DFT results

Crystal & System & Theory & Remark & Result \\
\hline
amorphous HfO2 with 6.7 F per nm² & MoCl5 adsorbed on a full inhibitor layer of (dimethylamino)trimethylsilane (bound by SiMe3(NMe2) + F* → C2H6N* + SiC3H9F; 2.5 per nm²), 1.19 nm² cell, gas at 10 Pa & transition-state theory on rev-vdW-DF2//r2SCAN+rVV10 & not checked against measurements; one patch of a glass that a learned potential made; the slab has a lower form; with estimated vibrations & log10 of the equilibrium site occupancy (fraction of sites) by the intact molecule at 400 °C, neglecting reactions -7.7 \\
bare Cu(111) & tricarbonyl(trimethylenemethane)ruthenium adsorbed on a full inhibitor layer of octylphosphonic acid (bound by OctPO3H2 → PC8H18O3* + ½ H2; 5.4 per nm²), less one molecule per cell,, 1.48 nm² cell, gas at 10 Pa & transition-state theory on rev-vdW-DF2//r2SCAN+rVV10 & not checked against measurements; the reference layer relaxed to a lower form; with estimated vibrations & log10 of the equilibrium site occupancy (fraction of sites) by the intact molecule at 250 °C, neglecting reactions -11.3 \\